HSE06 run on Ir1 Ti2 in I4/mcm (remark: without LO-TO splitting) finished: top optical phonon = 274 cm⁻¹